Simulation summary

formula & symmetry & case & theory & n (film, λ = 248 nm) & imaginary refractive index k of the film at 248 nm \\
\hline
Ti3Bi & Cmcm & gap: HSE06, wavelength: 248, period: 100, width: 30, height: 150 & r2SCAN, with independent particles & 2.34 & 2.61 \\
Sb8Se3 & R-3m & gap: HSE06, wavelength: 248, period: 100, width: 30, height: 150 & r2SCAN, with independent particles & 0.92 & 2.31 \\
2H-silver iron oxide & - & gap: G0W0, wavelength: 248, period: 100, width: 30, height: 150 & r2SCAN+U with the gap of VASP's G0W0 from r2SCAN, with independent particles & 2.51 & 1.89 \\
K2NiF4-type Sr2MnO4 & - & gap: own, wavelength: 248, period: 100, width: 30, height: 150 & r2SCAN with the gap of VASP's r2SCAN, with independent particles & 2.05 & 0.82 \\
CoAl3O6 & R3 & gap: G0W0, wavelength: 248, period: 100, width: 30, height: 150 & r2SCAN+U with the gap of G0W0 from r2SCAN, with independent particles & 2.39 & 0.52 \\
ordered CdSe0.75S0.25 & Pmn21 & gap: HSE06, wavelength: 248, period: 100, width: 30, height: 300 & r2SCAN+rVV10 with the gap of HSE06, with independent particles & 2.89 & 1.29 \\
Cr8Tc & R-3 & gap: HSE06, wavelength: 248, period: 100, width: 30, height: 150 & r2SCAN, with independent particles & 1.63 & 3.52 \\
SmMnAlO5 & Pbam & gap: HSE06, wavelength: 248, period: 100, width: 30, height: 150 & r2SCAN+U with the gap of HSE06, with independent particles & 2.50 & 0.75 \\